Computed values

[r²SCAN] Hf10Sn7 (P-31m): mean imaginary part of the interband dielectric function from 800 to 2500 nm = 30
[r²SCAN] TiPt5Al (P4/mmm, #123): mean imaginary part of the interband dielectric function from 800 to 2500 nm = 19
[r²SCAN] Zr2AlSi (Pmmn, #59): mean imaginary part of the interband dielectric function from 800 to 2500 nm = 23
[r²SCAN] Pd5Ag7 (C2/m, #12): mean imaginary part of the interband dielectric function from 800 to 2500 nm = 22
[r²SCAN] Pd9Sb2Te (P4/mmm, #123): mean imaginary part of the interband dielectric function from 800 to 2500 nm = 35
[r²SCAN] MgHf3Zn4 (Pmmm, #47): mean imaginary part of the interband dielectric function from 800 to 2500 nm = 35
[r²SCAN] Zr3Co2NiAl3 (P-62m, #189): mean imaginary part of the interband dielectric function from 800 to 2500 nm = 27
[r²SCAN] CuSe (F-43m, #216): mean imaginary part of the interband dielectric function from 800 to 2500 nm = 10